| crystal | symmetry | case | theory | remark | result |
|---|---|---|---|---|---|
| the gas-phase reaction Ta(NtBu)Et3 → Ta(NtBu)HEt2 + C2H4 | - | - | transition-state theory on ωB97M-V//PBE0-D3(BJ) | not checked against measurements; the saddle lies below the separated products | log10 of the high-pressure rate constant in s⁻¹ (200 °C) -0.5; log10 of the high-pressure rate constant in s⁻¹ (300 °C) 1.8; log10 of the high-pressure rate constant in s⁻¹ (400 °C) 3.5 |
| theta-Al2O3 | C2/m | N on O's site next to a vacancy of Al, in its lowest form at each charge | HSE06 | the supercell may bias an open shell's anisotropy; not checked against measurements | transition level above the valence band top at a hydrostatic volume change of -1.5% (0/-2) 2.604 eV; transition level above the valence band top at a hydrostatic volume change of +1.5% (0/-2) 2.653 eV; transition level above the valence band top at -2% biaxial strain in the (001) plane (0/-2) 2.573 eV; transition level above the valence band top at +2% biaxial strain in the (001) plane (0/-2) 2.662 eV; transition level above the valence band top at -1% strain under uniaxial stress along [100] (0/-2) 2.674 eV; transition level above the valence band top at +1% strain under uniaxial stress along [100] (0/-2) 2.584 eV |
| Si0.5Ge0.5(100), with OH on each dimer's Si and H on its Ge, on alternate sides of the row | - | reaction Ge-H* + BuSH → Ge-SBu* + H2 (BuSH = butanethiol), 10 Pa gas pressure, 1.22 nm² cell | transition-state theory on ωB97M-V//r²SCAN+rVV10 | r2SCAN+rVV10 missed its lab check on sticking probabilities; one random arrangement of the alloy; with estimated vibrations | log10 of the rate constant of the reaction from the adsorbed state in s⁻¹ (250 °C) -5.8 |
| decomposition SiHF$_3$* → SiHF$_2$* + F* over Si-terminated PtSi(011), indexed with b < a < c | - | - | r²SCAN+rVV10//rev-vdW-DF2 | the same calculation in rev-vdW-DF2 missed its lab check | activation barrier from the adsorbed reactant 0.76 eV; energy of the transition state relative to the gas-phase reactant 0.49 eV |
| Ge-O bond rupture in the SiGe-oxide model cluster Ge(OH)$_3$-OSi(OH)$_3$ by the F⁻ anion in aqueous media | - | 3 additional explicit H₂O, etchant at 1 mol L⁻¹, associative reaction path | ωB97M-V/C-PCM//B3LYP-D4 | this method missed its lab check | Gibbs energy barrier at 25 °C (largest rise from the reactants or any minimum reached first) 65.5 kJ/mol; log10 of the Eyring rate per bond in s⁻¹ (25 °C, 1 mol/L of etchant) 1.3 |
| the first transition state in the aqueous cleavage of the In-O bond of In(OH)F(H2O)-OIn(OH)2(H2O) (a cluster model of In2O3) by H2O2 (keeping its O-O bond) | - | 3 further explicit waters, etchant at 1 mol/L, a path on which the metal first binds the new group; at this point: In-O forms | B3LYP-D4/C-PCM | - | In-O distance (bond to the leaving group) 2.127 Å; magnitude of the imaginary frequency 58 cm-1; In-O distance (forming bond) 3.201 Å; angle between the forming bond and the bond to the leaving group 69 degrees |
| layer of atomic F on the Ni/Si-terminated NiSi(111) surface | - | axes b < a < c, 10.4 F atoms/nm² | rev-vdW-DF2 | this method missed its lab check on pure metals; metastable, as a structure with a displaced host atom lies lower | mean adsorption energy per F atom (F taken from gaseous HF minus ½ H2, negative if exothermic) -1.20 eV |
| α-cristobalite SiO2(101) with 4.9 single silanols per nm² | - | etch step (*O)3Si(SH) + HF(g) → (*O)2SiF(SH) + *OH (HF breaking the Si-O back bond), 1.63 nm² cell | rev-vdW-DF2//r²SCAN+rVV10 | r2SCAN+rVV10 missed its lab check on barriers | activation barrier (from the adsorbed state) 1.27 eV; transition-state energy (relative to the separated reactants) 0.77 eV; reverse barrier 0.13 eV; overall barrier (largest rise from any state to a later one) 1.30 eV |
| gas-phase reaction Sn(OH)3 → Sn(OH)2 + OH | - | - | PBE0-D3(BJ) | not checked against measurements | bond dissociation enthalpy at 298 K 176.3 kJ/mol; reaction entropy at 298 K and 1 bar 120 J/(mol K) |
| pristine iridium (111) substrate | - | C atom (in C5H5; bonded to H and 2 C, and to Ir of the surface; C-C 1.43 to 1.49 Å, C-surface Ir 2.18 Å; one of 4 alike) of the adsorbed product of the step RuCp2 → Ru(C5H5)* + C5H5*, adsorbed at a surface density of 0.98 × 10¹⁴ per cm² | PBEsol ΔSCF on r²SCAN+rVV10 geometries | not checked against measurements; the product may have lower forms | core-level C 1s binding-energy shift (relative to C bonded to H, 2 C and Ru in gaseous RuCp2, after adding the adsorbate-free surface's work function) -0.15 eV |
| Ga substitutional at the Te site of freestanding single-layer 2H-MoTe$_2$ | - | - | HSE06 | - | highest stable charge 0.00 e; lowest stable charge -1 e |
| ZnGaInO$_4$ | P2/m, #10 | pair made of Hf at the In position and a native O interstitial, Ga and Zn ordered in rows, charge 0, spin 1/2, on the In site with 6 O at a mean 2.19 Å, about Cs symmetry, nucleus: Hf with 7 O at 2.08 to 2.19 Å, part of the defect, 2.08 Å from the atom with the most spin | HSE06 | this charge is never the stable one; the isotropic part lacks core polarization | principal ¹⁷⁷Hf hyperfine value (smallest in size) -27.6 MHz; principal ¹⁷⁷Hf hyperfine value (middle in size) -28.2 MHz; principal ¹⁷⁷Hf hyperfine value (largest in size) -30.7 MHz |
| β-Ga2O3 (C2/m) with Nb on 2.5% of the Ga sites (9.5×10²⁰ cm⁻³) | - | periodic array of neutral dopants, site beside 6 O, at the undoped r2SCAN lattice, site symmetry m, no spin-orbit coupling | TASK on r²SCAN geometries | not checked against measurements; its carriers are neither clearly free nor bound | mean energy of the second-lowest majority-spin Nb d level in the conduction band (above the valence band edge) 5.19 eV; bottom of the second-lowest majority-spin Nb d level in the conduction band (above the valence band edge) 5.18 eV; top of the second-lowest majority-spin Nb d level in the conduction band (above the valence band edge) 5.20 eV; filling of the second-lowest majority-spin Nb d level in the conduction band 0.0 %; share on Nb of the second-lowest majority-spin Nb d level in the conduction band 77 % |
| wurtzite GaN with Mg on 25% of the cation sites and Ge on 25% of the cation sites | - | stress-free, one quasi-random Ga24Mg12Ge12N48 cell | HSE06 | not checked against measurements | longitudinal sound speed along c at open circuit 8.07 km/s |
| H-terminated Si(001)-(2×1) with nonrebonded SB steps | - | reaction Ge2H6(g) + H* → GeH3* + GeH4(g) (exchange with a surface group; the molecule's Ge atom gives one of its own H atoms to the leaving group, and takes the surface's) at a surface Si atom at a step's edge, surface supercell of 4.73 nm² | ωB97M-V//r²SCAN+rVV10 | not checked against measurements | activation barrier (from the adsorbed state) 1.68 eV; transition-state energy (relative to the separated reactants) 1.24 eV; reverse barrier (from the adsorbed products) 1.55 eV; overall barrier (largest rise from any state to a later one, desorption included) 1.68 eV |
| GaAs | F$\bar{4}$3m, #216 | tensile axis ∥ [100], all other σ$_{ij}$ = 0 | r²SCAN | on a k-mesh that may miss the band edges | calculated band gap (at 12.5% tensile strain) 0.00 eV; calculated band gap (at 15% tensile strain) 0.00 eV; calculated band gap (at 17.5% tensile strain) 0.00 eV; calculated band gap (at 20% tensile strain) 0.00 eV; calculated band gap (at 22.5% tensile strain) 0.00 eV; calculated band gap (at 25% tensile strain) 0.00 eV |
| deposition of Mo(s) from MoCl$_5$(g) and 5/2 SiH$_4$(g), releasing 5/2 SiCl$_2$(g) and 5 H$_2$(g) | - | - | optB88-vdW//rev-vdW-DF2 | this method missed its lab check, putting depositions too far uphill | electronic reaction energy 0.40 eV; reaction free energy with each gas at 1 bar (200 °C) -2.31 eV; reaction free energy with each gas at 1 bar (300 °C) -2.81 eV; reaction free energy with each gas at 1 bar (400 °C) -3.33 eV |
| (0001) surface of β-Si$_3$N$_4$ with 6.0 OH and 6.0 NH groups per square nanometre | - | reaction O-H* + HfCl4 → O-HfCl3* + HCl at a full inhibitor layer of (dimethylamino)trimethylsilane (bound by SiMe3(NMe2) + H* → SiC3H9* + C2H7N; 2.0 per nm²), 10 Pa gas pressure, 1.50 nm² cell | transition-state theory on r²SCAN+rVV10 | not checked against measurements; from a constrained structure, not a true saddle; the slab has a lower form; with estimated vibrations | Arrhenius activation energy of the reaction from the adsorbed state (250 °C) 1.11 eV; log10 of the prefactor of the reaction from the adsorbed state in s⁻¹ (250 °C) 11.5; log10 of the rate constant of the reaction from the adsorbed state in s⁻¹ (250 °C) 0.8; log10 of the reaction probability per collision (250 °C) -13.3 |
| TiP-type HfP | - | structure optimized with r2SCAN | r²SCAN + spin-orbit coupling + Boltzmann transport with a constant relaxation time | the same calculation in r2SCAN missed its lab check on Hall coefficients for a constant mean free path | ordinary weak-field Hall coefficient at 295 K (negative if electron-like) (field along a) -18.0 ×10⁻¹⁰ m³/C; ordinary weak-field Hall coefficient at 295 K (negative if electron-like) (field along c) -4.71 ×10⁻¹⁰ m³/C; ordinary weak-field Hall coefficient at 295 K (negative if electron-like) (averaged over directions) -13.6 ×10⁻¹⁰ m³/C |
| cleavage of hydrogen from surface-bound CH$_3$CHCH, with CH$_2$CHCH and H both staying adsorbed, on θ-CuAl$_2$(001) terminated by aluminum | - | - | optB88-vdW//rev-vdW-DF2 | not checked against measurements | reaction energy (each species adsorbed separately) 0.54 eV |
| bare Cu(111) | - | reaction [C5HF6O2]* + HfCl4 → Cl* + [C5HF6O2]HfCl3* at a full inhibitor layer of hexafluoroacetylacetone (enol) (bound by Hhfac → C5HO2F6* + ½ H2; 2.7 per nm²), 1.48 nm² cell, gas at 10 Pa | transition-state theory on rev-vdW-DF2//r²SCAN+rVV10 | not checked against measurements; a higher saddle may lie on the way; from a constrained structure, not a true saddle; the top may be a constrained point on the way into the layer; with estimated vibrations | Arrhenius activation energy of the reaction from the adsorbed state (250 °C) 0.69 eV; log10 of the rate constant of the reaction from the adsorbed state in s⁻¹ (250 °C) 6.9; log10 of the reaction probability per collision (250 °C) -7.7 |
| reaction Ru(cyclo[C(CHCH3)CHCHCHCH])* → Ru* + cyclo[C(CHCH3)CHCHCHCH]* on Al-terminated RuAl(100) precovered with 7.4 Al per nm² | - | A = 1.07 nm² | optB88-vdW//rev-vdW-DF2 | this method puts whole depositions too far uphill; an adsorbed state may be short-lived | reaction energy (each species adsorbed separately) 0.92 eV |
| interstitial O$_2$ in amorphous In-Zn-O (In:Zn = 1:3) | - | charge -1, as a superoxide ion, with O bonded to Zn at 2.30 Å, and O bonded to Zn at 2.03 Å, Zn at 2.09 Å | r²SCAN | a learned potential made the glass | O-O bond length 1.319 Å; highest harmonic wavenumber of the defect's atoms, with the host held 1189 cm-1; mean Bader charge of that O -0.41 e |
| Ru substituting for Al at the Σ5 (210)[001] symmetric tilt grain boundary in L12 Al3Sc | - | 2.68 solute atoms per nm² | r²SCAN + Landauer transport | this method missed its lab check on pure metals' clean boundaries; may not be converged | specific resistance added to the clean boundary's 1.03 fΩ m²; specific resistance 2.57 fΩ m²; mean electron reflection probability 59.7 %; Landauer conductance per area 0.2322 ×10¹⁵ S/m² |
| gas-phase reaction [BiI3]2 → 2 BiI3 | - | - | a collision-limit estimate on ωB97M(2)//PBE0-D3(BJ) | not checked against measurements; at the collision or kT/h limit | log10 of an upper bound on the high-pressure rate constant in s⁻¹ (200 °C) 13.0 |
| short-circuited SrRuO$_3$/BaTiO$_3$/SrRuO$_3$ (001) capacitor with a tetragonal P4mm film and RuO$_2$-terminated electrodes | - | 17 cation planes thick, ending in BaO, at -2% biaxial strain, cubic perovskite SrRuO3 strained to fit the film, abrupt single-domain model, at the interface that the polarization points away from | r²SCAN+rVV10 | not checked against measurements | distance from the film's outermost cations to the electrode's first plane 2.14 Å; buckling of the electrode's first plane 0.10 Å; Bader charge of the nearer half of the electrode -0.84 e/nm²; mean Bader charge of the film's outermost O -1.18 e; greatest height of the film's O beyond its outermost cations 0.10 Å |
| the aqueous half-reaction [Mn(OH)4(H2O)2]⁻ + H⁺ + e⁻ ⇌ [Mn(OH)3(H2O)2]⁻ + H2O | - | - | ωB97M-V/SMD//B3LYP-D4 with 12 explicit outer waters | the method's mean absolute error on like measurements is 0.19 V | standard reduction potential vs SHE 0.51 V |
| amorphous HfO$_2$ with 6.7×10¹⁴ OH/cm² | - | trimethoxy(phenyl)silane adsorbed, supercell area of 1.19 nm² | transition-state theory on ωB97M-V//r²SCAN+rVV10 | not checked against measurements; includes a surface proton's move; one patch of a glass that a learned potential made | Arrhenius activation energy of molecular desorption (250 °C) 1.61 eV; log10 of the rate constant of molecular desorption in s⁻¹ (150 °C) 2.5; log10 of the rate constant of molecular desorption in s⁻¹ (250 °C) 6.2; log10 of the rate constant of molecular desorption in s⁻¹ (350 °C) 8.7; log10 of the rate constant of molecular desorption in s⁻¹ (450 °C) 10.5 |
| the reaction Ru(acac)2(CO)* → Ru(acac)(CO)* + acac* on Ru(10-11) | - | acac: acetylacetonate | rev-vdW-DF2 | this method missed its lab check; the barrier may be too low, as DFT didn't follow the whole path | activation barrier from the adsorbed reactant 0.54 eV |
| atomic F adsorbed on TiN(111), with a full layer of O in the places of the next N | - | adsorbate surface density 1.08 × 10¹⁸ m⁻² | r²SCAN+rVV10 | an idealized termination; a bond of the surface opens | deformation energy of the surface 1.65 eV; interaction energy of the deformed adsorbate and surface -6.74 eV; nonlocal dispersion term of the adsorption energy 0.05 eV; zero-point energy change on adsorption 0.06 eV; highest harmonic wavenumber of the adsorbate 768 cm-1 |
| wurtzite AlN with 16.7% B on the cation sublattice | - | unstressed, disorder represented by a single Al$_{40}$B$_8$N$_{48}$ quasirandom cell | HSE06 | - | static permittivity perpendicular to c (at fixed strain) 8.45; static permittivity along c (at fixed strain) 9.84 |
| gas-phase reaction ZnH2 + H2S → ZnH(SH) + H2 | - | - | transition-state theory on ωB97M(2)//PBE0-D3(BJ) | not checked against measurements; the barrier from the reactants' complex may be much higher | log10 of the rate per molecule in s⁻¹ under 100 Pa of the co-reactant (200 °C) -3.5; log10 of the rate per molecule in s⁻¹ under 100 Pa of the co-reactant (300 °C) -2.1; log10 of the rate per molecule in s⁻¹ under 100 Pa of the co-reactant (400 °C) -1.1 |